hybrid DFT (HSE06) run on Al5InSb6 [C222] finished: calculated band gap = 1.71 eV
DD-PBE0 run on Ca4PCl5 [C2/m], -1% [100] uniaxial strain finished: calculated band gap = 3.90 eV